According to r2SCAN0, O4SiZr [P2] has a theoretical direct gap Eg,dir of 7.437 eV.
At the WC level, AlInMnNi [P4/mmm] shows a density of states N(E) averaged over approximately EF ± 0.2 eV of 0.590 states/eV per atom, a spin polarization P close to the Fermi level of -0.62 % and a maximum atom-resolved spin moment of 2.740 μ_B.
According to GFN1-xTB (tight binding), Bi3SbTe6 [R3m] (-1% biaxial strain in the (001) plane) has an E(ε) − E(0) of 1.124 meV/atom and an avg. in-plane stress (+ = tension) of -0.588 GPa.
At the PBEsol level, B11 AgTi [P4/nmm] (+0.75% [100] uniaxial strain) shows a min. optical phonon freq. at Γ (imag. as negative) of 98.26 1/cm.
At the PET-OMat-S (machine-learned potential) level, Cd2SeTe [R3m] shows a Voigt–Reuss–Hill shear modulus of 13.94 GPa, an E_Hill of 37.40 GPa and an energy per atom referenced to the P3m1 structure of 0.27 meV/atom.
According to PBE, CO2 [C2221] (remark: doubtful) has an average electron effective mass of 1.95 m₀.
According to PET-OMAD-S (machine-learned potential), Pb7SSe3Te3 [Cm] (+4.5% shear, axes [100] and [010]) (remark: doubtful: the cells may differ in a second way, such as a distortion that only some of them made, so their differences needn't come from the stated change) has an E(ε) − E(0) of 0.628 meV/atom and a shear stress τ of 0.381 GPa.
According to PET-OMat-S (machine-learned potential), WHfO4 [Cmmm] (remark: doubtful: it relaxed to a cell whose proportions differ from the given one's by over 8%; without LO-TO splitting) has a highest Γ-point phonon frequency of 737 1/cm.
At the PBE+U level, CdGd5Pd2 [I4/mcm] shows a net spin moment of 4.8 μ_B/atom.
According to WC, HfMo2N3 [C2/m] (C2/m atomic arrangement with 50% mixed pairs) (remark: doubtful: it includes the strain energy of another functional's geometry) has an E − E(C2/m order, 33% unlike pairs) of -31.33 meV/atom.
At the SevenNet-0 (machine-learned potential) level, HfO6Pb2Ti [P4/mmm] shows a volume of 14 Å^3/atom.
At the PET-MAD-S 1.6 (machine-learned potential) level, CaO6PbTi2 [R3m] ((0001) plane strained biaxially by -1%) shows an E(ε) − E(0) of 2.466 meV/atom and an avg. in-plane stress (+ = tension) of -3.362 GPa.
According to SevenNet-l3i5 (machine-learned potential), B2C2MnRu3 [P-6m2] has a volume of 10 Å^3/atom.
At the PBEsol level, Al3As2Ga3N3P [P31m] ((0001) plane strained biaxially by -3.6%) shows a volume of 15 Å^3/atom.
According to PBE, spinel CoFe2O4 [Fd-3m] has a net spin moment of 0.7 μ_B/atom. When it is measured, the saturation moment per atom is 0.529 μB (spinel, 0 K).
According to PET-MAD-S 1.6 (machine-learned potential), NaInGeF6 [F-43m] has a Voigt–Reuss–Hill shear modulus of 13.46 GPa, an E_Hill of 35.76 GPa, an elastic stiffness coefficient c11 of 59.06 GPa, an elastic stiffness coefficient c12 of 22.59 GPa and an elastic stiffness coefficient c44 of 10.96 GPa.
According to PBE+D3(BJ), SSe3SnZr [P3m1] ((0001) plane strained biaxially by +1%) has a cell parameter a of 3.797 Å, a c of 11.90 Å, a crystallographic density Dx of 5.350 g/cm3, an average nearest-neighbor distance of 2.670 Å, a minimum first-shell coordination distance d_min of Se of 2.717 Å and a maximum distance from Se to its first-shell neighbors of 2.718 Å.
According to PBE, AlAsGa2N4 [Pm] has an average distance from the As site to its 4 nearest neighbors of 2.193 Å.
According to PBE0, BaCaHf2O6 [Amm2] (constrained to the BaSrHf2O6 lattice) has a theoretical direct gap Eg,dir of 6.402 eV.
At the LDA level, Heusler CuRh2Sn [Fm-3m] ((001) plane strained biaxially by +1.2%) shows a density of states N(E) averaged over approximately EF ± 0.2 eV of 0.365 states/eV per atom, a mean magnitude of the group velocity on the Fermi surface of 5.430 10⁵ m/s, an E(ε) − E(0) of 2.329 meV/atom and an avg. in-plane stress (+ = tension) of 2.353 GPa.
At the MACE-MPA-0 (machine-learned potential) level, Co3Cu3FeNb [P-4m2] (remark: without LO-TO splitting) shows a highest Γ-point phonon frequency of 238 1/cm.
At the PBE+D3(BJ) level, BiSb [Fm-3m] shows a ΔHf of 0.0 eV per atom.
At the rVV10 level, NbTe4W [P-6m2] shows a min. optical phonon freq. at Γ (imag. as negative) of 21.27 1/cm.
According to LDA, C3Si [Pmm2] (pressurized to 4 GPa) has a volume of 10 Å^3/atom.
According to rigid-ion Morse (force field), Li2O5SiTi [P4/nmm] ((001) plane strained biaxially by +0.75%) (remark: doubtful: it relaxed to a cell whose proportions differ from the given one's by over 8%) has a volume of 10 Å^3/atom.
According to PBEsol, N3NbTiZr [P3m1] has a volume of 11 Å^3/atom.
According to revTPSS, GeNiPdSi [Pmn2_1] (remark: doubtful: it includes the strain energy of another functional's geometry) has a ΔHf of -0.5 eV per atom.
According to r2SCAN, BaHf2O6Sr [P4/mmm] (+1% [001] uniaxial strain) has an average electron effective mass of 0.49 m₀.
At the EAM (force field) level, FeCo7 [Cmm2] (+1% uniaxial strain along [010]) shows a volume of 11 Å^3/atom.
At the MACE-MPA-0 (machine-learned potential) level, GeSiTaTi [Pmmm] (+2% biaxial (001) strain at constant perpendicular cell length) shows an E(ε) − E(0) of 12.32 meV/atom and an avg. in-plane stress (+ = tension) of 5.917 GPa.
According to PBE, Hf2O8SnZr [Cmmm] (pressurized to 6 GPa) has a direction-averaged hole mass mh (harmonic mean) of 1.848 m₀.
At the RPBE level, Al2InP3 [P3m1] (constrained to the InAl2As3 lattice) shows a theoretical direct gap Eg,dir of 1.013 eV.